α-cristobalite SiO2(101) with 4.9 single silanols per nm², band of the bend of CH bonded to two C and Ru (mixed with the C-C stretch of CH bonded to two C and Ru; wag of CH2 bonded to two C; the 2nd highest in wavenumber of 5 such; one mode per cell) at the reacting site after the step O-H* + Ru(EtCp)(dmpd) → O-Ru(EtCp)* + Hdmpd (dmpd = 2,4-dimethylpentadienyl), 1.6 nm² cell by r2SCAN+rVV10 (remark: the product may have lower forms) => share of the named motion in the band 28 %
H-terminated Si(100)-(2×1) (one H per dimer atom), band of the symmetric B-Cl stretch of Cl bonded to B (mixed with the motion of the slab's own bonds; Si-B stretch of B bonded to two Cl and Si; one mode per cell) at the reacting site after the step Si-H* + BCl3 → Si-BCl2* + HCl, cell area 1.2 nm² by r2SCAN+rVV10 (remark: the product may have lower forms; less sure, as it couples to atoms that were held) => share of the named motion in the band 32 %
β-Si$_3$N$_4$(0001) with NH$_2$ and NH coverages of 6.0 and 6.0 nm⁻², band of the antisymmetric Mo-F stretch of F bonded to Mo (mixed with the wag of NH2 bonded to Si; motion of the slab's own bonds; 5 modes per cell) at the reacting site before the step N-MoF5* + NH3 → N-MoF4(NH2)* + HF (earlier: MoF6 binds at N-H and loses F as HF; one surface proton had also moved), cell area 1.5 nm² by r2SCAN+rVV10 (remark: less sure, as it couples to atoms that were held) => share of the named motion in the band 42 %